Calculations on the reaction O-Hf(NEt2)3* + H2O → O-Hf(NEt2)2(OH)* + HNEt2 (co-reactant's ligand exchange; following O-H* + Hf(NEt2)4 → O-Hf(NEt2)3* + HNEt2; the grafted Hf is bonded to one O and one OH of the surface) on α-cristobalite SiO2(101) surface with a single-silanol density of 4.9 nm⁻² (in-plane supercell area 1.63 nm²) with r2SCAN+rVV10 yield a lower bound on the transition state's imaginary frequency of 27 cm-1.